First-principles data

Calculations on intermetallic Ru2Al3Ga (C2) with WC (remark: doubtful: it includes the strain energy of another functional's geometry) yield an excess enthalpy over a mechanical mixture of Fddd RuAl2 and Fddd RuGa2 of -7.735 meV/atom.